gaseous BCl(OH)2⁺ (doublet, cation of: chlorodihydroxyborane) was studied in ωB97X-D3(BJ), where its B-Cl distance equals 1.962 Å, its B-O distance (center to ligand) equals 1.310 Å, its Cl-B-O angle equals 107 degrees and its O-B-O angle equals 147 degrees.

the product complex for the gas-phase ligand-exchange reaction RhCl3 + BH3 → RhHCl2 + BH2Cl (singlet) was studied in ωB97X-D3(BJ), where its B-Cl distance (bond that the reaction forms) equals 1.70 Å and its B-Cl Mayer bond order (bond that the reaction forms) equals 1.40.

gaseous BCl2(NEtMe) was studied in PBE0-D3(BJ), where its B-Cl distance (centre to ligand) equals 1.769 Å, its B-N distance (centre to ligand) equals 1.387 Å, its intrinsic atomic orbital charge on the central B equals 0.21 e and its Bader charge on the central B equals 2.11 e.